Calculated properties

Formula & Space group & Method & Remark & Excess enthalpy over a mechanical mixture of Fm-3m Rb$_{2}$WCl$_{6}$ and Fm-3m K$_{2}$WCl$_{6}$ [meV atom⁻¹] \\
\hline
Cl$_{6}$KRbW & F-43m, No. 216 & DFT (PBEsol) & doubtful: the cell and its end members may not have kept one structure & 0.764 \\